Computed values

Crystal & Space group & System & Theory & Remark & Result \\
\hline
ZrAgAl & Cmcm, no. 63 & - & rev-vdW-DF2 & doubtful: it includes the strain energy of another functional's geometry & heat of formation -0.31 eV atom⁻¹ \\
Nb$_{2}$WAlC$_{2}$ & P6$_{3}$mc, no. 186 & Al-site In ($\mathrm{In_{Al}}$), substituted fraction x = 1/8 & r2SCAN meta-GGA & - & cell length a 3.085 Å; c 19.11 Å; mean distance between the dopant and its 12 nearest neighbours 2.998 Å; change in average atomic volume 0.772 % \\